Mg3MoP4 (No. 31), uniaxial [100] strain of +0.5% by PET-OMAD-S (machine-learned potential) (remark: without LO-TO splitting) → top zone-centre optical mode 423 cm^-1
orthorhombic stannous sulfide (No. 62), +2.4% equibiaxial strain in (010) by r2SCAN meta-GGA (remark: without LO-TO splitting) → top zone-centre optical mode 296 cm^-1
MnAuNi (No. 107) by r2SCAN meta-GGA (remark: not the ground state) → density of states N(E) averaged over approximately EF ± 0.2 eV 0.487 states/eV per atom, mean Fermi velocity ⟨vF⟩ 4.891 10⁵ m/s, spin polarization near the Fermi level -35.62 %, maximum local spin moment 3.902 μ_B
Ca2MgTeO6 (No. 12) by OFR2 → electron effective mass m* 0.53 m_0